When RuCp2 adsorbed on Ru(0001) precovered with 1.9 (Cp) per nm² (1.59 nm² cell) is calculated with rev-vdW-DF2, the longest Ru-C bond length in the adsorbate is 2.19 angstrom and the max. C-C bond length (adsorbate) is 1.44 angstrom.